DFT results

We ran SevenNet-0 (machine-learned potential) on VAlBi in P3112 and found that its ΔH_f is 0.26 eV atom⁻¹.
When TiMoCN in P3m1 is calculated with GGA-PBEsol, the electronic DOS in a window of about ±0.4 eV centered on the Fermi energy is 0.491 states/eV per atom.